In the lab, CaLa2B10O19 (C2) shows a density of 3.665 g/cm³ (single crystal).
Task: estimate the DFT-r2SCAN result for CaLa2B10O19 (space group #5).
Answer: crystal density 3.66 g/cm3, energy relative to competing phases -12 meV atom⁻¹ and E_coh per atom 6.86 eV atom⁻¹

Task: estimate the a calculation of effective masses (r2SCAN on HSE06's structure, without spin-orbit coupling) result for Mg2Al2Se5 (space group #164).
Answer: r²SCAN mean hole effective mass mh* 1.84 m_0, electron density-of-states effective mass 0.25 m_0, smallest principal value of the conduction-band effective mass tensor 0.19 m_0, maximum directional electron effective mass 0.48 m_0, energy of the next band above the CBM at the same k-point, relative to the CBM 0.37 eV and density of states effective mass of holes mdh 4.21 m_0

Q: What does DFT-r2SCAN give for LiNiZnSi (space group F-43m)?
A: The atomic volume is 11.7 Å^3/atom.

Task: estimate the DFT-r2SCAN result for Bi2CdSe3Cl2 (space group #12).
Answer: crystal density 6.38 g/cm3 and E_coh per atom 2.68 eV atom⁻¹